{"compound": "CrPt", "space_group": "P4/mmm", "method": "DFT-PBEsol", "remark": "not the ground state", "cell parameter a [Å]": 2.631, "cell parameter along the c axis [Å]": 3.805}